When Co8N in Fm-3m, #225 is calculated with r²SCAN, the energy of formation is 0.08 eV per atom.
We ran HSE on La5Pt2O12 in C2/m and found that its calculated band gap is 0.49 eV.
We ran r²SCAN on the (11-22) Ti9C2N4 surface in P-3c1, #165 and found that its work function is 3.63 eV.
When Na2ZnP2O7 in P21/c, #14 is calculated with r²SCAN, the calculated band gap is 4.91 eV.
When Bi2(SeO3)3 in P21/c is calculated with HSE, the calculated band gap is 4.78 eV.
We ran r2SCAN with the RPA's correction on L12 Pd3Sn and found that its mean energy of a set of vacancies with the RPA's correction is 1.68 eV.
We ran r2SCAN+rVV10 on the (111) surface of CuHg3Cd8Te12 in P1 and found that its surface energy is 0.40 J/m².
We ran r²SCAN on L12 FePt3 and found that its density is 18.17 g/cm³, its energy above competing phases is -32 meV/atom, its cohesive energy is 5.73 eV/atom and its states at Fermi level is 0.73 per eV per atom. When it is measured, the density is 18.41 g/cm³ (isoferroplatinum, calculated from X-ray cell).
When MgZnSi2P4 in I-4, #82 is calculated with r²SCAN, the energy of formation is -0.45 eV per atom.
When HfSnO4 in P2/c, #13 is calculated with PBE0, of the electrons alone, at long wavelengths, the refractive index is 1.998 and the birefringence is 0.053.
We ran r²SCAN on the (11-22) Zr5Sb3N surface in P63/mcm, #193 (remark: on (11−22), with the saddle 0.28 eV below the gas) and found that its barrier to splitting gaseous H2 in r2SCAN is 0 eV.
When MgZr2 in R-3m, #166 is calculated with r²SCAN, the shear modulus is 45 GPa and the Young's modulus is 111 GPa.
We ran the study of adsorption in HSE06+D4 (starting from r2SCAN's structures) on the (100) A15 Mo3Ga surface and found that its adsorption energy of H by HSE06+D4 is -1.22 eV.
When Cu6SnGe in Pmm2 is calculated with r²SCAN, the density is 8.99 g/cm³, the energy above competing phases is 35 meV/atom, the cohesive energy is 3.78 eV/atom and the states at Fermi level is 0.25 per eV per atom.
When Sc6CdTe2 in P-62m, #189 is calculated with r2SCAN+rVV10, the energy of formation is -0.66 eV per atom.
When a neutral silver vacancy in Ag2SnTe2Se in Cmc21, #36 (Ag-rich) is calculated with r2SCAN+rVV10, the defect formation energy is 0.35 eV.
We ran r²SCAN on Zr2CdIn in Cmmm, #65 and found that its density is 7.86 g/cm³, its energy above competing phases is -5 meV/atom, its cohesive energy is 4.02 eV/atom and its states at Fermi level is 0.69 per eV per atom.
When a neutral nitrogen vacancy in wurtzite-derived ZnSiN2 is calculated with r²SCAN, the change of the net moment by a vacancy is 1 μB.
When the (0001) KGe2V3O9 surface in P63/mmc, #194 is calculated with r2SCAN+U, the adsorption energy of H on an anion is -1.28 eV.
We ran r²SCAN on SrCoAl4 in Pmma and found that its volume is 18.9 Å³ per atom.
When the (211) surface of RhPt3Si8 in Pm-3m is calculated with r²SCAN, the surface energy is 1.26 J/m².
When PrTiN2 in R-3m, #166 is calculated with r²SCAN, the bulk modulus is 200 GPa.
We ran r2SCAN+U on a neutral vanadium vacancy in NaV2O4 in C2/c, #15 (V-rich) and found that its defect formation energy is 3.47 eV.
When PbZrO4 in P2/c is calculated with GGA-PBEsol, the density is 7.66 g/cm³ and the energy above competing phases is 44 meV/atom.